Calculated properties

atomic P on the stepped Mo(321) surface, P coverage 1.8 atoms/nm², lowest-energy site / r²SCAN+rVV10 on rescaled rev-vdW-DF2 geometries (remark: the same calculation in rev-vdW-DF2 missed its lab check on pure metals) / adsorption energy (P taken from gaseous PH3 minus 3/2 H2, negative if exothermic): -2.83 eV
atomic F on the Si-terminated Mo3Si(110) surface, 1.5 F atoms/nm², most stable site / BEEF-vdW on rescaled rev-vdW-DF2 geometries (remark: the same calculation in rev-vdW-DF2 missed its lab check on pure metals) / adsorption energy (F taken from gaseous HF minus ½ H2, negative if exothermic): -1.16 eV
AlCl3 on the clean diamond(100)-(2×1) surface with symmetric dimers, not dissociated, surface concentration 0.99E14 cm-2 / HSE06-D3//r²SCAN+rVV10 (remark: the same calculation in r2SCAN+rVV10 missed its lab check; partly dissociated, with a bond stretched by over 18%) / adsorption energy (against half a free Al2Cl6 molecule): -1.74 eV
AlCl3 on α-quartz SiO2(0001) with 9.7 F per nm², not dissociated, surface concentration 0.70E14 cm-2 / HSE06-D3//r²SCAN+rVV10 (remark: not checked against measurements) / adsorption energy (against half a free Al2Cl6 molecule): 0.03 eV
AlMe2Cl adsorbed on bare anatase TiO2(101), associative (non-dissociative) adsorption at 0.86 nm⁻² / HSE06-D3//r²SCAN+rVV10 (remark: not checked against measurements) / adsorption energy (against half a free [AlMe2Cl]2 molecule): -1.53 eV
atomic H on the Si-terminated C54-TiSi2(111) surface, axes a < b < c, 1.5 H atoms/nm², most stable site / r²SCAN+rVV10 on rescaled rev-vdW-DF2 geometries (remark: the same calculation in rev-vdW-DF2 missed its lab check on pure metals; the clean surface is partly reconstructed) / adsorption energy (H taken from gaseous ½ H2, negative if exothermic): -0.32 eV
AlMe2Cl adsorbed on fluorinated monoclinic ZrO2(-111), with 18.0 F per nm², associative (non-dissociative) adsorption at 0.75 nm⁻² / ωB97M-V//r²SCAN+rVV10 (remark: not checked against measurements; the surface is metastable, as it has a lower form; at best metastable, as a reacted form is lower in r2SCAN+rVV10; a bond of the surface opens) / adsorption energy (against half a free [AlMe2Cl]2 molecule): -0.80 eV
AlMe3 adsorbed on AlN(10-10), with one F on each top Al and one H on each top N, coverage 1.08 per nm², intact / ωB97M-V//r²SCAN+rVV10 (remark: not checked against measurements) / adsorption energy (against half a free Al2Me6 molecule): -0.48 eV
isolated H<sub>2</sub>S molecule on a freestanding monolayer of hexagonal BN with a four-atom nanopore (one nitrogen atom and its three neighbors missing) whose 6 rim atoms are replaced by oxygen / HSE06-D3(BJ) on r²SCAN+rVV10 geometries (remark: r2SCAN+rVV10 missed its lab check on the few such cases measured) / adsorption energy (in its physisorption well, negative if bound): -0.310 eV
one Ne atom on free-standing monolayer h-BN with a triangular nine-atom hole (six B and three N) whose 9 rim atoms each carry one H / r²SCAN+rVV10 (remark: r2SCAN+rVV10 missed its lab check on the few such cases measured) / adsorption energy (in its physisorption well, negative if bound): -0.067 eV / barrier to pass through the sheet from its physisorption well: 0.028 eV
one krypton atom on suspended defect-free graphene / RPBE-D3(0) on r²SCAN+rVV10 geometries (remark: r2SCAN+rVV10 missed its lab check on the few such cases measured) / adsorption energy (in its physisorption well, negative if bound): -0.112 eV
BH3 adsorbed on bare TiN(100), coverage 0.86 per nm², intact / r²SCAN+rVV10 in VASP (remark: this method missed its lab check) / adsorption energy (against half a free B2H6 molecule): -1.44 eV
clean GaN(10-10), reaction InCH3(g) → InCH3* (adsorption of a growth species), 1.32 nm² cell / r²SCAN+rVV10 (remark: not checked against measurements) / adsorption energy (negative if bound): -2.30 eV
clean Si(111)-(2×2) with adatoms, reaction P2(g) → P2* (adsorption of a growth species), A = 1.54 nm² per surface cell / r²SCAN+rVV10 (remark: not checked against measurements; a bond of the slab itself opens; includes a rearrangement of the surface) / adsorption energy (negative if bound): -3.14 eV
one He atom on free-standing graphene with a Stone-Wales defect / RPBE-D3(0) on r²SCAN+rVV10 geometries (remark: r2SCAN+rVV10 missed its lab check on the few such cases measured) / adsorption energy (in its physisorption well, negative if bound): -0.028 eV
one Ar atom on free-standing monolayer h-BN with a triangular nine-atom hole (six B and three N) whose 9 rim atoms each carry one H / HSE06-D3(BJ) on r²SCAN+rVV10 geometries (remark: r2SCAN+rVV10 missed its lab check on the few such cases measured) / adsorption energy (in its physisorption well, negative if bound): -0.125 eV
Cl/Ru(0001), Cl coverage 1.7 atoms/nm², lowest-energy site / r²SCAN+rVV10 on rescaled rev-vdW-DF2 geometries (remark: the same calculation in rev-vdW-DF2 missed its lab check on pure metals) / adsorption energy (Cl taken from gaseous HCl minus ½ H2, negative if exothermic): -1.79 eV
AlMe3 adsorbed on amorphous HfO2 with 6.7 OH per nm², coverage 0.84 per nm², intact / ωB97M-V//r²SCAN+rVV10 (remark: not checked against measurements; one small patch, and a learned potential made the glass; a bond of the surface opens) / adsorption energy (against half a free Al2Me6 molecule): -1.17 eV
AlMe3 adsorbed on amorphous InGaZnO4 with 6.9 OH per nm², coverage 0.86 per nm², intact / RPBE-D3//r²SCAN+rVV10 (remark: not checked against measurements; one small patch, and a learned potential made the glass; the surface is metastable, as it has a lower form; at best metastable, as a reacted form is lower in r2SCAN+rVV10) / adsorption energy (against half a free Al2Me6 molecule): -1.06 eV
AlMe2Cl on clean MgO(100), associative (non-dissociative) adsorption at 0.71 nm⁻² / rev-vdW-DF2//r²SCAN+rVV10 (remark: not checked against measurements) / adsorption energy (against half a free [AlMe2Cl]2 molecule): -1.30 eV
atomic sulfur adsorbed on the Co–Si-terminated (100) surface of CoSi, S coverage 1.3 atoms/nm², lowest-energy site / rev-vdW-DF2 (remark: this method missed its lab check on pure metals; the clean slab may be magnetic) / adsorption energy (S taken from gaseous H2S minus H2, negative if exothermic): -1.47 eV
AlCl3 adsorbed on bare Ge(111), with adatoms and rest atoms (2×2), not dissociated, surface concentration 0.60E14 cm-2 / r²SCAN+rVV10 (remark: this method missed its lab check) / adsorption energy (against half a free Al2Cl6 molecule): -0.93 eV
AlMe2Cl adsorbed on a free monolayer of MoSe2, coverage 0.66 per nm², intact / rev-vdW-DF2//r²SCAN+rVV10 (remark: not checked against measurements) / adsorption energy (against half a free [AlMe2Cl]2 molecule): 0.11 eV
F/W(110), F coverage 1.8 atoms/nm², lowest-energy site / r²SCAN+rVV10 on rescaled rev-vdW-DF2 geometries (remark: the same calculation in rev-vdW-DF2 missed its lab check on pure metals) / adsorption energy (F taken from gaseous HF minus ½ H2, negative if exothermic): -1.30 eV